Simulation summary

r²SCAN gives IMoS [F-43m, #216] (remark: without LO-TO splitting) an ω_max(Γ) of 451 1/cm. r²SCAN+rVV10 predicts that CO4Th [Pmm2, #25] (remark: without LO-TO splitting) has an ω_max(Γ) of 1494 1/cm.